H-terminated Si₀.₅Ge₀.₅(100)-(2×1) with one H per dimer atom, etch step (*GeH)(*Si)2SiF + HF(g) + H2O(g) → (*Si)2SiF2 + *GeH2 + H2O(g) (HF breaking the Si-Ge dimer bond, with H2O as the proton's relay), at the Si that starts bonded to F at 1.62, Si at 2.35, Si at 2.36 and Ge at 2.46 Å, whose 2.46 Å bond breaks, 1.22 nm² cell; r2SCAN+rVV10 (remark: its k-points omit Γ, so the gap may be too wide; one random arrangement of the alloy); slab HOMO energy vs. vacuum before the reaction step -5.23 eV; E_LUMO − E_vac of the slab before reaction -3.62 eV; highest occupied energy level of the slab relative to vacuum after the reaction step and removal of any gaseous product -5.23 eV; lowest unoccupied energy level of the slab relative to vacuum after the reaction step and removal of any gaseous product -3.52 eV
initially clean Si(100)-p(2×2) with buckled dimers after adsorption of 6.8 HF molecules per nm², 1.18 nm² cell; HSE06//r2SCAN+rVV10 (remark: a rebuilt layer, which a real surface needn't reach; r2SCAN+rVV10 missed its lab check on level shifts); E_VBM − E_vac of the slab -6.55 eV; CBM of the slab vs. vacuum -4.50 eV
amorphous Si3N4 with 4.3 NH2 and 4.3 NH per nm², etch step (*N)2(*NH)Si(NH2) + H2O(g) → (*N)2Si(NH2)(OH) + *NH2 (H2O breaking the Si-N back bond (to *NH)), at the Si that starts bonded to N at 1.71, N at 1.71, N at 1.81 and N at 1.85 Å, whose 1.71 Å bond breaks, 1.16 nm² cell; r2SCAN+rVV10 (remark: one patch of a glass that a learned potential made; one site of one small amorphous model; the surface is metastable, as it has a lower form); slab HOMO energy vs. vacuum before the reaction step -4.52 eV; E_LUMO − E_vac of the slab before reaction -0.78 eV
noncrystalline SiO₂ surface with 4.1 OH per 100 Å², etch step (*O)3Si(OH) + H2O(g) + H2O(g) → (*O)2Si(OH)2 + *OH + H2O(g) (H2O breaking the Si-O back bond, with a second H2O as the proton's relay), at the Si that starts bonded to O at 1.60, O at 1.63, O at 1.64 and O at 1.64 Å, whose 1.64 Å bond breaks, 1.45 nm² cell; r2SCAN+rVV10 (remark: one patch of a glass that a learned potential made; one site of one small amorphous model; the surface is metastable, as it has a lower form); slab HOMO energy vs. vacuum before the reaction step -8.14 eV; E_LUMO − E_vac of the slab before reaction -1.93 eV; change in the slab's outward dipole per simulation cell on going from the unreacted surface to the saddle point 0.24 e Å
hydroxylated m-HfO₂(1̄11) (2.3 nm⁻² terminal OH, 2.3 nm⁻² bridging OH) with 3.1 nm⁻² adsorbed HCl, 1.31 nm² cell; HSE06//r2SCAN+rVV10 (remark: a rebuilt layer, which a real surface needn't reach); E_VBM − E_vac of the slab -7.89 eV; CBM of the slab vs. vacuum -2.34 eV
fluorinated α-Al₂O₃(0001) (15.3 bridging F/nm²) after adsorption of 1.5 HF/nm², 1.37 nm² cell; HSE06//r2SCAN+rVV10 (remark: a rebuilt layer, which a real surface needn't reach); E_VBM − E_vac of the slab -8.86 eV; CBM of the slab vs. vacuum -1.21 eV
initially clean wurtzite ZnO (101̄0) with 0.7 O per nm² replaced by F at 2 F per O, 1.34 nm² cell; r2SCAN+rVV10; E_VBM − E_vac of the slab -6.16 eV; CBM of the slab vs. vacuum -4.88 eV
amorphous-phase GaF₃, 1.39 nm² cell; HSE06-D3(BJ)//r2SCAN+rVV10 (remark: one site of one small amorphous model); E_VBM − E_vac of the slab -10.86 eV; CBM of the slab vs. vacuum -5.03 eV
initially bare diamond(100), with symmetric dimers (2×1), after adsorbing 7.9 F per nm², 1.01 nm² cell; HSE06//r2SCAN+rVV10 (remark: r2SCAN+rVV10 missed its lab check on level shifts; r2SCAN+rVV10's magnetism here may be an artefact); E_VBM − E_vac of the slab -7.99 eV; CBM of the slab vs. vacuum -4.39 eV
uncovered GaN (101̄0) crystal face, etch step CH3F(g) → CH3 (on 1 N) + F (on 1 Ga) (CH3F breaking its C-F bond), 0.99 nm² cell; r2SCAN+rVV10; slab HOMO energy vs. vacuum before the reaction step -5.88 eV; E_LUMO − E_vac of the slab before reaction -3.96 eV; change in the slab's outward dipole per simulation cell on going from the unreacted surface to the saddle point 0.27 e Å
initially bare Ge(100), with buckled dimers (p(2×2)), after adsorbing 3.1 H per nm², 1.28 nm² cell; HSE06//r2SCAN+rVV10 (remark: r2SCAN+rVV10 missed its lab check on level shifts); E_VBM − E_vac of the slab -5.10 eV; CBM of the slab vs. vacuum -4.18 eV
non-crystalline TiO₂ with 4.1 surface OH groups per square nanometer, inhibitor layer of bis(dimethylamino)dimethylsilane (bound by SiMe2(NMe2)2 + H* → SiC4H12N* + C2H7N), 1.46 nm² cell, 0.7 molecules per nm²; r2SCAN+rVV10 (remark: one patch of a glass that a learned potential made); highest occupied state of the slab referenced to the vacuum level -6.20 eV; LUMO energy of the slab relative to the vacuum level -3.96 eV
Cu₂O(100) surface bearing 5.6 bridging OH groups per nm², representing the native oxide of copper, inhibitor layer of trimethoxy(propyl)silane (bound by Si(nPr)(OMe)3 + H* → SiC5H13O2* + CH4O), 1.43 nm² cell, 0.7 molecules per nm²; r2SCAN+rVV10 (remark: this layer may not form); highest occupied state of the slab referenced to the vacuum level -3.77 eV; LUMO energy of the slab relative to the vacuum level -2.62 eV
monolayer MoS2, after replacing 1.4 S per nm² by Cl, 1.40 nm² cell; r2SCAN+rVV10; E_VBM − E_vac of the slab -4.69 eV; CBM of the slab vs. vacuum -4.35 eV
OH-terminated hexagonal La₂O₃(0001) at a coverage of 10.0 OH nm⁻², full inhibitor layer of (dimethylamino)trimethylsilane (bound by SiMe3(NMe2) + H* → SiC3H9* + C2H7N), 1.20 nm² cell, 2.5 molecules per nm²; r2SCAN+rVV10 (remark: the slab has a lower form; this layer may not form); highest occupied state of the slab referenced to the vacuum level -4.91 eV; LUMO energy of the slab relative to the vacuum level -0.76 eV
clean InP(110), reaction AsH3(g) → AsH2* + H* (dissociative adsorption; AsH2 goes to the In atom and H to the P atom) at two bonded surface atoms (bare In and bare P), 1.47 nm² cell; r2SCAN+rVV10 (remark: its k-points omit Γ, so the gap may be too wide); slab HOMO energy vs. vacuum before reaction -5.61 eV; vacuum-referenced LUMO level of the slab prior to the reaction -3.66 eV
clean Si(001)-2×1, with its top layer of Ge, reaction S (adatom) + Ge (top layer) → S (top layer) + Ge (adatom) (incorporation of an adatom), 2.36 nm² cell; r2SCAN+rVV10 (remark: its k-points omit Γ, so the gap may be too wide); highest occupied level of the slab (with S as an adatom, relative to vacuum) -5.29 eV; lowest unoccupied level of the slab (with S as an adatom, relative to vacuum) -4.56 eV; highest occupied level of the slab (with S in the top layer, and the Ge atom that it displaced as an adatom nearby, relative to vacuum) -5.18 eV; lowest unoccupied level of the slab (with S in the top layer, and the Ge atom that it displaced as an adatom nearby, relative to vacuum) -4.45 eV
surface-fluorinated bixbyite In₂O₃(111) (3.4 × 10¹⁴ bridging F/cm²) after HF uptake of 3.4 × 10¹⁴ cm⁻², 1.78 nm² cell; r2SCAN+rVV10 (remark: a rebuilt layer, which a real surface needn't reach); E_VBM − E_vac of the slab -7.42 eV; CBM of the slab vs. vacuum -5.54 eV
NH₂/OH/NH-terminated a-Si₂N₂O (1.7, 3.4 and 3.4 groups/nm², respectively), etch step (*NH)2(*O)SiF + HCl(g) → (*NH)(*O)SiClF + *NH2 (HCl breaking the Si-N back bond), at the Si that starts bonded to F at 1.59, O at 1.64, N at 1.69 and N at 1.71 Å, whose 1.71 Å bond breaks, 1.18 nm² cell; r2SCAN+rVV10 (remark: one patch of a glass that a learned potential made; one site of one small amorphous model; the surface is metastable, as it has a lower form); slab HOMO energy vs. vacuum before the reaction step -5.53 eV; E_LUMO − E_vac of the slab before reaction -1.09 eV
H-covered Si(001)-2×1, strained by −3.0% in its plane, neutral Sn atom on Si's site, 2.22 nm² cell; r2SCAN+rVV10 (remark: its k-points omit Γ, so the gap may be too wide); highest occupied level of the slab (with Sn in the fourth atomic layer (between the dimer rows), relative to vacuum) -4.87 eV; lowest unoccupied level of the slab (with Sn in the fourth atomic layer (between the dimer rows), relative to vacuum) -3.74 eV; highest occupied level of the slab (with Sn in the fourth atomic layer (under a dimer row), relative to vacuum) -4.88 eV; lowest unoccupied level of the slab (with Sn in the fourth atomic layer (under a dimer row), relative to vacuum) -3.76 eV